DFT results

compound & system & functional & remark & optical permittivity along a & optical permittivity along b & optical permittivity along c \\
\hline
perovskite KNbO3 & (111) film at -2% biaxial strain, space group R3m, pseudocubic axes a ≤ b ≤ c & DFT-PBEsol & the same calculation in PBEsol on the r2SCAN+rVV10 structure missed its lab check & 5.71 & 5.71 & 5.71 \\
perovskite (SrTiO$_{3}$)_8 containing 2 Sr-site Na and 2 Ti-site Ta & Cm structure, one quasi-random supercell, no external stress, pseudo-cubic axes a, b, c from shortest to longest & PBEsol on r²SCAN+rVV10 geometries & this method missed its lab check & 5.71 & 5.81 & 5.81 \\
perovskite SrZrO$_{3}$:Zn,Ta (1 Zn_Zr + 2 Ta_Zr per 8 f.u.) & stress-free P$\bar{1}$ structure, most stable ordering found, pseudocubic frame with a ≤ b ≤ c & DFT-PBEsol & the same calculation in PBEsol on the r2SCAN+rVV10 structure missed its lab check & 4.71 & 4.69 & 4.70 \\
perovskite (SrTiO$_{3}$)_8 containing 3 Sr-site Nd and 3 Ti-site Al & stress-free P1 structure, one SQS configuration, axes of the pseudocubic cell with a ≤ b ≤ c & DFT-PBEsol & the same calculation in PBEsol on the r2SCAN+rVV10 structure missed its lab check & 5.48 & 5.57 & 5.44 \\